## SrCo2Sb2 [I4/mmm, no. 139]
r2SCAN meta-GGA results
magnetisation: 0.21 T
spin polarisation at Fermi level: -4 %

## NbMnGe [Pnma, no. 62]
r2SCAN meta-GGA results
magnetisation: 0.60 T
spin polarisation at Fermi level: 11 %

## MnFe6Co5 [Cmmm, no. 65]
r2SCAN meta-GGA results
magnetisation: 2.47 T
spin polarisation at Fermi level: -45 %

## Mn3Ni12Ga [P4/mmm, no. 123]
r2SCAN meta-GGA results
magnetisation: 1.14 T
spin polarisation at Fermi level: -36 %

## MoFe2Ge3 [Pmc21, no. 26]
r2SCAN meta-GGA results
magnetisation: 0.58 T
spin polarisation at Fermi level: -8 %

## SrLa3Rh4O12 [Pm]
r2SCAN meta-GGA results
magnetisation: 0.044 T
spin polarisation at Fermi level: -75 %

## LiMgPdF6 [P42nm, no. 102]
r2SCAN meta-GGA results
magnetisation: 0.12 T

## YScSbTe [R3m, no. 160]
r2SCAN+rVV10 results
magnetisation: 0.059 T
spin polarisation at Fermi level: 10 %

## Sr12Ga6Al [Im-3, no. 204]
r2SCAN meta-GGA results
magnetisation: 0.059 T
spin polarisation at Fermi level: 49 %

## AgCuNpCl6 [P-31c, no. 163]
r2SCAN+U+rVV10 results
magnetisation: 0.16 T

## VCo2Ni [P4/mmm, no. 123]
r2SCAN meta-GGA results
magnetisation: 0.24 T
spin polarisation at Fermi level: -86 %

## CaYNi [C2/m]
r2SCAN meta-GGA results
magnetisation: 0.036 T
spin polarisation at Fermi level: -1 %

## C10H8CaCuO11 [C2/c, no. 15]
r2SCAN+rVV10 results
magnetisation: 0.036 T

## VAl12 [Im-3, no. 204]
r2SCAN meta-GGA results
magnetisation: 0.087 T
spin polarisation at Fermi level: -42 %

## V3CoNi4 [I4/mmm]
r2SCAN meta-GGA results
magnetisation: 0.29 T
spin polarisation at Fermi level: 2 %

## VMnNiPt [Pmmm]
r2SCAN meta-GGA results
magnetisation: 0.40 T
spin polarisation at Fermi level: -85 %

## Ra2CeIrO6 [Fm-3m]
r2SCAN meta-GGA results
magnetisation: 0.076 T
spin polarisation at Fermi level: -100 %

## HfTiFeCo [F-43m]
r2SCAN meta-GGA results
magnetisation: 0.22 T
spin polarisation at Fermi level: 70 %

## Y2WCrC3 [Cm]
r2SCAN meta-GGA results
magnetisation: 0.11 T
spin polarisation at Fermi level: 26 %

## ZrFeIr4Zn2 [P4/mmm]
r2SCAN meta-GGA results
magnetisation: 0.42 T
spin polarisation at Fermi level: 53 %

## Na5MnS4 [Pmmn, no. 59]
r2SCAN meta-GGA results
magnetisation: 0.19 T

## K6SbF12 [R-3, no. 148]
r2SCAN meta-GGA results
magnetisation: 0.030 T
spin polarisation at Fermi level: -100 %

## ordered Zr0.5Ti2.5Co2 [P4/mmm, no. 123]
r2SCAN meta-GGA results
magnetisation: 0.28 T
spin polarisation at Fermi level: 41 %

## Rb2InPuCl6 [P21/c]
r2SCAN+U results
magnetisation: 0.17 T

## K2NaAs2 [C2/c, no. 15]
r2SCAN+rVV10 results
magnetisation: 0.076 T
spin polarisation at Fermi level: -97 %

## Rb2AmP4O12 [I-4, no. 82]
r2SCAN meta-GGA results
magnetisation: 0.27 T

## SRO (SrRuO3) [R-3c, no. 167]
r2SCAN meta-GGA results
magnetisation: 0.38 T
spin polarisation at Fermi level: -100 %
observed: SrRuO3 (orthorhombic, Pnma): saturation magnetisation = 0.25 T (0 K)

## Li2YNpF8 [I-4, no. 82]
r2SCAN meta-GGA results
magnetisation: 0.31 T

## Ag7AuF12 [Immm, no. 71]
r2SCAN meta-GGA results
magnetisation: 0.002 T
spin polarisation at Fermi level: 56 %

## Ti5FeRh6 [Immm, no. 71]
r2SCAN meta-GGA results
magnetisation: 0.11 T
spin polarisation at Fermi level: -14 %

## (NH4)2Ni(H2P2O7)2·2H2O [P-1, no. 2]
r2SCAN+U+rVV10 results
magnetisation: 0.066 T

## NaPu4Cl10 [I4/m, no. 87]
r2SCAN+U results
magnetisation: 0.66 T
spin polarisation at Fermi level: 100 %